Formula, Space group, Method, Remark, Energy of mixing from CaPbTe2 and CaPbS2 in the P4/mmm structure [meV/atom]
Ca2Pb2Te3S, No. 139, MACE-MPA-0 (machine-learned potential), doubtful: the cell and its end members may not have kept one structure, 41.74